First-principles data

r2SCAN+rVV10 gives OH adsorbed on fluorinated bixbyite Y2O3(111), with 3.1 bridging F per nm² (coverage 0.52 per nm², intact) (remark: the gap nearly closes, so it's sensitive to the cell and method; a bond of the surface opens) a length of the shortest adsorbate-to-surface O-Y bond of 2.31 angstrom and a largest change in O-H bond length on adsorption of -0.013 angstrom.